DFT results

Crystal & System & Functional & Remark & Result \\
\hline
isolated slab with 5 metal-atom layers built from bulk P21/c Hf$_{0.5}$Zr$_{0.5}$O$_2$ in the (-111) orientation & alternating Hf/Zr layers, coverage of 4 HF per 44 Å² surface cell on each side & r²SCAN+rVV10 & not checked against measurements; sensitive to the arrangement of H & ⟨q$_{Bader}$⟩ of cations in cation layer 1 (numbered from the higher-E$_{vac}$ side) 2.71 e; ⟨q$_{Bader}$⟩ of cations in cation layer 2 (numbered from the higher-E$_{vac}$ side) 2.66 e; ⟨q$_{Bader}$⟩ of cations in cation layer 3 (numbered from the higher-E$_{vac}$ side) 2.66 e; ⟨q$_{Bader}$⟩ of cations in cation layer 4 (numbered from the higher-E$_{vac}$ side) 2.66 e; ⟨q$_{Bader}$⟩ of cations in cation layer 5 (numbered from the higher-E$_{vac}$ side) 2.71 e \\
isolated slab with 2 metal-atom layers built from bulk P21/c HfO$_2$ in the (010) orientation & clean slab & r²SCAN+rVV10 & not checked against measurements; it may have no barrier to the lower form; only metastable & ⟨q$_{Bader}$⟩ of cations in cation layer 1 (surface layer = 1, average of both faces) 2.54 e \\
substrate-free film of 16 cation planes cut parallel to (110) from a halite-type MgO crystal (Fm-3m) & clean slab & r²SCAN+rVV10 & not checked against measurements & ⟨q$_{Bader}$⟩ of cations in cation layer 1 (surface layer = 1, average of both faces) 1.65 e; ⟨q$_{Bader}$⟩ of cations in cation layer 2 (surface layer = 1, average of both faces) 1.66 e; ⟨q$_{Bader}$⟩ of cations in cation layer 3 (surface layer = 1, average of both faces) 1.67 e; ⟨q$_{Bader}$⟩ of cations in cation layer 4 (surface layer = 1, average of both faces) 1.67 e; ⟨q$_{Bader}$⟩ of cations in cation layer 5 (surface layer = 1, average of both faces) 1.67 e; ⟨q$_{Bader}$⟩ of cations in cation layer 6 (surface layer = 1, average of both faces) 1.67 e \\
unsupported (001) thin film of β-phase (C2/m) Ga$_2$O$_3$ with a thickness of 6 cation layers & 2×1 slab supercell, top and bottom each binding 1 NH$_3$ per 37 Å² cell, (hkl) in the 12.2 × 3.0 × 5.8 Å setting & r²SCAN+rVV10 & not checked against measurements & ⟨q$_{Bader}$⟩ of cations in cation layer 1 (surface layer = 1, average of both faces) 1.89 e; ⟨q$_{Bader}$⟩ of cations in cation layer 2 (surface layer = 1, average of both faces) 1.95 e; ⟨q$_{Bader}$⟩ of cations in cation layer 3 (surface layer = 1, average of both faces) 1.95 e \\
polar o-phase (Pca21) ZrO$_2$ (011) film with 12 layers of metal ions and vacuum on both sides & P ∥ c, 3 H$_2$O(ads) per face and 1 H⁺ transferred (+ face → − face) per 38 Å² cell & r²SCAN+rVV10 & not checked against measurements & cation Bader charge averaged over cation layer 1 (layer 1 at the positive polar face) 2.68 e; cation Bader charge averaged over cation layer 2 (layer 1 at the positive polar face) 2.69 e; cation Bader charge averaged over cation layer 3 (layer 1 at the positive polar face) 2.68 e; cation Bader charge averaged over cation layer 4 (layer 1 at the positive polar face) 2.68 e; cation Bader charge averaged over cation layer 5 (layer 1 at the positive polar face) 2.68 e; cation Bader charge averaged over cation layer 6 (layer 1 at the positive polar face) 2.68 e \\
a free-standing (112) film of 4 cation layers cut from anatase (I41/amd) TiO2 & bare & r²SCAN+rVV10 & not checked against measurements & ⟨q$_{Bader}$⟩ of cations in cation layer 1 (surface layer = 1, average of both faces) 2.25 e; ⟨q$_{Bader}$⟩ of cations in cation layer 2 (surface layer = 1, average of both faces) 2.35 e \\
unsupported ultrathin film of alpha-phase Al$_2$O$_3$ (corundum, R-3c) consisting of 13 cation layers parallel to (10-10) & pristine surface, indexed using lattice parameters 4.8, 4.8 and 13.0 Å & r²SCAN+rVV10 & not checked against measurements & ⟨q$_{Bader}$⟩ of cations in cation layer 1 (surface layer = 1, average of both faces) 2.49 e; ⟨q$_{Bader}$⟩ of cations in cation layer 2 (surface layer = 1, average of both faces) 2.51 e; ⟨q$_{Bader}$⟩ of cations in cation layer 3 (surface layer = 1, average of both faces) 2.51 e; ⟨q$_{Bader}$⟩ of cations in cation layer 4 (surface layer = 1, average of both faces) 2.52 e; ⟨q$_{Bader}$⟩ of cations in cation layer 5 (surface layer = 1, average of both faces) 2.52 e; ⟨q$_{Bader}$⟩ of cations in cation layer 6 (surface layer = 1, average of both faces) 2.52 e \\
unsupported (11-20) nanosheet of 10 cation layers taken from the wurtzite polymorph of GaN (P6_3mc) & adsorbate density 1 HF/29 Å² on each face & r²SCAN+rVV10 & not checked against measurements & ⟨q$_{Bader}$⟩ of cations in cation layer 1 (surface layer = 1, average of both faces) 1.64 e; ⟨q$_{Bader}$⟩ of cations in cation layer 2 (surface layer = 1, average of both faces) 1.63 e; ⟨q$_{Bader}$⟩ of cations in cation layer 3 (surface layer = 1, average of both faces) 1.62 e; ⟨q$_{Bader}$⟩ of cations in cation layer 4 (surface layer = 1, average of both faces) 1.62 e; ⟨q$_{Bader}$⟩ of cations in cation layer 5 (surface layer = 1, average of both faces) 1.62 e \\
isolated slab of 4 cation layers cleaved from bulk rutile GeO$_2$ (P42/mnm) along the (101) plane & clean slab & r²SCAN+rVV10 & not checked against measurements & ⟨q$_{Bader}$⟩ of cations in cation layer 1 (surface layer = 1, average of both faces) 2.45 e; ⟨q$_{Bader}$⟩ of cations in cation layer 2 (surface layer = 1, average of both faces) 2.58 e \\
a free-standing (10-10) film of 7 cation layers cut from wurtzite (P63mc) AlN & bare & r²SCAN+rVV10 & not checked against measurements & ⟨q$_{Bader}$⟩ of cations in cation layer 1 (surface layer = 1, average of both faces) 2.38 e; ⟨q$_{Bader}$⟩ of cations in cation layer 2 (surface layer = 1, average of both faces) 2.41 e; ⟨q$_{Bader}$⟩ of cations in cation layer 3 (surface layer = 1, average of both faces) 2.42 e; ⟨q$_{Bader}$⟩ of cations in cation layer 4 (surface layer = 1, average of both faces) 2.42 e \\